Simulation summary

Pu₄O₄ICl₃ (space group I4mm, no. 107) by DFT-PBEsol (remark: doubtful: the cell and its end members may not have kept one structure) => E_mix (ref. PuOCl and PuOI, both P4/nmm) 30.97 meV/atom